Calculated properties

amorphous-phase GeS₂, one HCl molecule, at the migration bottleneck of one glass model, centred 2.34 Å from the nearest atom before gas insertion, tightest contact 2.69 Å from guest H to host S | PBE0-D3(BJ) on r²SCAN+rVV10 geometries (remark: not checked against measurements; a learned potential made the glass; for the intact gas, which may also react with the glass; the top is approximate, as no saddle converged) | permeation energy barrier ΔE_perm (top of the easiest pathway through the glass, with the free gas as zero) 0.26 eV | overall diffusion barrier along the optimal minimum-energy path (MEP) through the glass, referenced to the lowest-energy site 0.73 eV
hydrogen interstitial defect in amorphous In-Ga-Mg oxide of metal composition In:Ga:Mg = 1:1:1, S2 (154-atom structural model) | r²SCAN + transition-state theory (remark: a learned potential made the glass; the activation energy is too high, to judge by measurements on In-Ga-Zn oxides) | E_a of defect diffusion in charge state +1, 100–400 °C 0.91 eV | log10 of the diffusion prefactor in cm²/s (charge +1, 100 to 400 °C) -3.3
gallium aluminum nitride (GaAl₇N₈) [#8], Pd_Ga, alloy with ordered site occupancies | DFT-HSE06 (remark: less sure for a partly filled d or f shell; a charge may not be stable; the host's gap may be too narrow) | E(2+/+) - E_VBM 0.16 eV | E_CBM - E(2+/+) 5.07 eV
hydrogenated amorphous silicon, with 10% H (modelled as H12Si108), reaction Si-Si + H2S → Si-SH + H-Si of one molecule with one Si-Si bond, at one 2.36 Å bond picked as typical, with the attacked Si bonded to 4 Si, and the leaving Si to 4 Si at angles of 88°, 102° and 111° to the bond, in the product | r²SCAN+rVV10 (remark: a learned potential made the glass; other bonds change too) | q_Bader(attacked Si) 0.22 e | AIM charge on the departing silicon atom 0.45 e | net atomic charge of the molecule's S from Bader analysis -0.58 e | Bader charge on the transferred H atom -0.64 e
β-silicon nitride [#176], Si_N-Hf_Si, charge -2, spin 1/2, on the N site with 3 Si at a mean 1.74 Å, about C1 symmetry, nucleus: N with 3 Si at 1.70 to 1.81 Å, 4.16 Å from the atom with the most spin | DFT-HSE06 | PAW-sphere p spin population of the atom 0.026 electrons
α-alumina [#167], Mg_Al-C_Al, charge +2, spin 1, about C1 symmetry, nucleus: Al with 6 O at 1.79 to 2.01 Å, 3.3 Å from the atom with the most spin | DD-PBE0 on HSE06 geometries (remark: the isotropic part lacks core polarization) | a_iso(²⁷Al) -14.2 MHz | ²⁷Al anisotropic hyperfine constant b (A∥ = a + 2b) 0.67 MHz
clean β2(2×4) reconstruction of InAs(001), reaction Ga(CH3)3(g) → Ga(CH3)2* + CH3* (dissociative adsorption; Ga(CH3)2 goes to the As atom and CH3 to the In atom) at a threefold atom at the trench's edge and the dimer atom that it bears (bare In and bare As), in-plane supercell area 2.96 nm² | HSE06-D3(BJ)//r²SCAN+rVV10 (remark: not checked against measurements) | E_ads before reaction (negative = bound) -0.92 eV | E(product) − E(separated reactants) -1.38 eV
tantalum carbide [#225], Fe_C | DFT-r2SCAN | Bader charge on Fe -1.34 e | local magnetic moment on Fe 0 Bohr magnetons | V_rel 7.8 Å3 | nearest Fe–Ta separation 2.32 Å